Simulation summary

Formula, Space group, System, Theory, Remark, Result
orthorhombic CdIn₅Al₆N₁₂, Amm2, close dopant pair, DFT-HSE06, doubtful: it includes the strain energy of another functional's geometry, interaction energy of the pair (negative for attraction) 0.107 eV
(1 0 1) tetragonal Ti₄VGe₃ surface, I4/mcm, 8.8 Å thin film, DFT-r2SCAN, -, surface energy 1.99 J/m2
monoclinic Ca₂ZrSnP₄, P2/m, -, DFT-HSE06, -, calculated band gap 0.00 eV
cubic BaScO₃, Pm-3m, -, DFT-r2SCAN, -, density of states within about 0.4 eV of the Fermi level 1.009 states/eV per atom
V4Al5, I4/mmm, -, PET-OMat-S (machine-learned potential), -, shear modulus (Hill average) 55.60 GPa; Young's modulus (Hill average) 145.9 GPa; elastic constant C11 230.9 GPa; elastic constant C12 55.66 GPa; elastic constant C13 104.2 GPa; elastic constant C33 175.5 GPa
monoclinic Mg₅Ga₂, C2/c, -, MGGAC, -, calculated band gap 0.00 eV
monoclinic Hg₄Zn₂Se₃Te₃, Pm, "substitutional antimony impurity at the tellurium site (next to 4 Hg), 1 of 6 replaced", DFT-r2SCAN, -, lattice constant a 7.554 Å; lattice constant b 4.351 Å; lattice constant c 10.90 Å; mean distance from the doped site to its 4 nearest neighbours 2.717 Å; change in volume per atom -0.469 %
(1 0 0) monoclinic Hf₂Zr₂VN₅ surface, C2/m, 13.7 Å thin film, DFT-r2SCAN, -, net moment 0.15 μB/atom
SrCaCr2O8, I-4m2, -, DD-r2SCANH, -, calculated widest gap near the Fermi level 5.282 eV; calculated gap between filled and empty levels 5.282 eV
rhombohedral CrGa₂AlO₆, R3, -, DFT-r2SCAN, -, lattice constant a 4.932 Å; lattice constant c 13.35 Å
(0 1 0) orthorhombic IrPTe surface, Pmn2₁, 14.7 Å thin film, SevenNet-l3i5 (machine-learned potential), -, surface energy 0.98 J/m2
monoclinic In₂Ga₄P₅Sb, Cm, "substitutional tin impurity at the gallium site (site 4 of 4), 1 of 12 replaced", WC, doubtful: it includes the strain energy of another functional's geometry, substitution energy 1.36 eV
GaSe₂, -, "substitutional sulfur impurity at the selenium site (2-fold site) in a sheet, 1 of 48 replaced", DFT-r2SCAN, -, electron affinity 3.86 eV
(1 1 0) monoclinic Co₃In₂O₈ surface, C2/m, 4.9 Å thin film, DFT-HSE06, -, calculated band gap 1.36 eV
tetragonal Zr₂PdAu, P4/mmm, "substitutional mercury impurity at the gold site, 1 of 8 replaced", DFT-r2SCAN, -, density of states within about 0.4 eV of the Fermi level 0.961 states/eV per atom
AlTe, -, ultrathin sheet, revTPSS, -, ionization energy 5.16 eV
rhombohedral Bi₂AsTe, R-3m, -, DFT-PBEsol, doubtful, density of states within about 0.2 eV of the Fermi level 0.578 states/eV per atom; mean Fermi velocity 9.424 10⁵ m/s
cubic Cu₃NiTe₄, P-43m, -, DFT-PBEsol, -, density of states within about 0.4 eV of the Fermi level 0.690 states/eV per atom; shear modulus (Hill average) 12.14 GPa; Young's modulus (Hill average) 32.42 GPa; elastic constant C11 42.42 GPa; elastic constant C12 27.85 GPa; elastic constant C44 17.10 GPa
Cd5S4Se, I-4, "neutral Cd vacancy (next to 4 S), 30-atom cell", DFT (LDA), doubtful, net spin moment of the cell 0.001 μB
MnPt₂Ni₉, -, "(0001)-oriented film, slab thickness ca. 12 Å, Miller indices {111} referred to the underlying cubic lattice", DFT-r2SCAN, -, work function 4.89 eV
MgScAg2F7, Imm2, -, DD-RSH-CAM, -, calculated widest gap near the Fermi level 7.820 eV; calculated gap between filled and empty levels 7.820 eV
monoclinic SiGe₅C₄, Cm, -, DFT (LDA), -, density of states within about 0.4 eV of the Fermi level 0.089 states/eV per atom; energy of mixing from Ge3C2 and Si3C2 in the Imm2 structure -27.49 meV/atom
triclinic Ga₄Al₄AsSb₇, P1, "neutral gallium-on-aluminum antisite (site 4 of 4), 32-atom supercell, referenced to the pure elements", DFT-r2SCAN, -, defect formation energy 0.15 eV
(0 1 0) monoclinic RbHS surface, P2₁/m, 5.0 Å thin film, PBEsol+D3(BJ), -, calculated band gap 3.33 eV